r2SCAN+rVV10 run on Rb3K2InBr6 (C2/m, #12) finished: elastic constant (C44) = 18.1 GPa, elastic constant (C55) = 5.8 GPa, elastic constant (C66) = 4.3 GPa, elastic constant (C15) = 6.5 GPa, elastic constant (C25) = -3.3 GPa, elastic constant (C35) = -2.8 GPa
r2SCAN run on Hf2IrSi2 (Immm, #71) finished: interband ε2 (3 eV) = 12, interband ε2 (5 eV) = 10
r2SCAN run on Pd8In2Sn (C2/m) finished: mean Bader charge (Pd) = -0.30 e, mean Bader charge (In) = 0.77 e, mean Bader charge (Sn) = 0.82 e
r2SCAN run on LaCrAl11 (C2/m) finished: elastic constant (C11) = 151 GPa, elastic constant (C12) = 46.6 GPa, elastic constant (C13) = 55.2 GPa, elastic constant (C22) = 162 GPa, elastic constant (C23) = 61.0 GPa, elastic constant (C33) = 119 GPa
r2SCAN + SOC run on RaRe2O8 (P-3m1, #164) finished: valence spin splitting = 0.00 meV, valence spin splitting coefficient α = 0.00 eV Å, conduction spin splitting = 0.00 meV, conduction spin splitting coefficient α = 0.00 eV Å
r2SCAN run on Mg3Au2Al7 (R-3m, #166) (remark: metallic, and in good metals electrons carry most of the heat) finished: bulk over shear modulus = 2.81, longitudinal sound speed = 4.87 km/s, transverse sound speed = 2.39 km/s, mean sound speed = 2.69 km/s, Debye temperature = 304 K, minimum lattice thermal conductivity = 0.78 W/(m K)
r2SCAN run on RbKZrF6 (P-31c, #163) finished: hole mass (along c) = 38 m_e
r2SCAN run on MgCu2Ga (P63/mmc, #194) finished: resistivity times mean free path along worst axis = 16.1 ×10⁻¹⁶ Ω m²
r2SCAN+rVV10 run on Na3ErBi2Se6 (C2/m, #12) (remark: 4f levels left out) finished: energy above hull = 3 meV/atom, density = 6.05 g/cm³, formation energy with spin-orbit coupling = -1.187 eV/atom
r2SCAN run on Ba3Au4In4 (Immm, #71) finished: elastic constant (C44) = 17.0 GPa, elastic constant (C55) = 13.2 GPa, elastic constant (C66) = 41.7 GPa
r2SCAN run on La2IrCu (P4/mmm, #123) finished: electrons per atom (filled shells, Cu 3d) = 9.7, band centre from the Fermi level (filled shells, Cu 3d) = -3.03 eV
r2SCAN+rVV10 run on Cs8Au3Br4F (R-3m, #166) finished: mean Bader charge (Cs) = 0.82 e, mean Bader charge (Au) = -0.78 e, mean Bader charge (Br) = -0.83 e, mean Bader charge (F) = -0.90 e
r2SCAN run on La2RhPd3Al4 (P-4m2, #115) finished: shear modulus = 20.8 GPa, Young's modulus = 58.5 GPa, Poisson ratio = 0.41, density = 6.91 g/cm³, hydrostatic bulk modulus = 105 GPa, universal anisotropy index = 3.1
r2SCAN run on Ba2Cu4Zn5 (C2/m, #12) finished: mean Bader charge (Ba) = 1.18 e, mean Bader charge (Cu) = -0.45 e, mean Bader charge (Zn) = -0.12 e
r2SCAN run on LaZrPd2Sb2 (P-3m1) finished: volume = 22.7 Å³ per atom
r2SCAN + SOC run on W3Se2S4 (P3m1, #156) finished: valence spin splitting = 430 meV, conduction spin splitting = 9 meV